Calculated properties

At the r2SCAN meta-GGA level, Mn3Fe3Si2 (R3m) shows a bulk modulus B of 138 GPa. According to r2SCAN meta-GGA, LaIn3 (Pm-3m) has a bulk modulus B of 55 GPa. According to r2SCAN+U, BiCrO3 (Pnma) has a bulk modulus B of 191 GPa. According to r2SCAN meta-GGA, orthorhombic HfMnGe (Pnma) has a bulk modulus B of 129 GPa.